formula, space group, functional, result
monoclinic Si3SbAs2, No. 12, "the study of doping limits (r²SCAN+rVV10, against HSE06's band edges)", p-type doping limit above the valence-band top 0.02 eV; n-type doping limit below the conduction-band bottom 0.07 eV
trigonal InSiS3, No. 162, optB86b-vdW, net moment 0.00 μB/atom